{"formula": "ZrNiSi2", "sg": "Pmn21", "case": "(100) surface, 3.8 Å film", "xc": "PBEsol", "mean NN distance [Å]": 2.401, "vertical distance between the film's topmost and bottommost nuclei [Å]": 2.284, "minimum interatomic distance [Å]": 2.281}